DFT results

According to r²SCAN+rVV10//rev-vdW-DF2, the MoO2(CH3)F + H → MoO2F + CH4 reaction with all species adsorbed on Mo(110) (remark: the same calculation in rev-vdW-DF2 missed its lab check; the saddle is only one stage's, and another may be higher; DFT didn't follow the whole path) has an activation barrier from the separately adsorbed reactants of 0.83 eV.
At the RPBE//rev-vdW-DF2 level, the CH2C(O)NC + O → CHC(O)NC + OH reaction with all species adsorbed on Ru(10-15) shows an activation barrier from the separately adsorbed reactants of 1.86 eV.